Formula  Symmetry  Functional  Average volume per atom [A^3/atom]
orthorhombic Ca3Fe2O5Br2  Fmm2  r2SCAN  16.0